First-principles data

When the (01-2) triclinic CoNb8Mo3O32 surface (P1, no. 1) is calculated with r²SCAN, the γ_surf is 0.52 J/m^2.
We ran r²SCAN on the (001) surface of Bi5Ir2O12 (C2/m) and found that its γ_surf is 0.37 J/m^2.
We ran r²SCAN on the (0001) trigonal Ba3Sr2Ta4O15 surface (P-3m1, no. 164) and found that its γ_surf is 0.91 J/m^2.
When the (111) tetragonal Nb2WB2 surface (P4/mbm, no. 127) is calculated with r²SCAN, the γ_surf is 3.54 J/m^2.